* clean copper (111) surface, reaction SiH2I2 → SiHI2* + H* at a full inhibitor layer of aniline (bound by aniline → C6H6N* + ½ H2; 5.4 per nm²), less one molecule per cell,, slab cell with a surface area of 1.48 nm²: optB88-vdW//r2SCAN+rVV10 (remark: not checked against measurements) reaction energy with the products still adsorbed, referenced to the separated reactants 0.00 eV
* gas-phase reaction [ScBr3]2 → 2 ScBr3: ωB97M(2)//PBE0-D3(BJ) (remark: not checked against measurements) heat of dissociation at 298 K 200.6 kJ/mol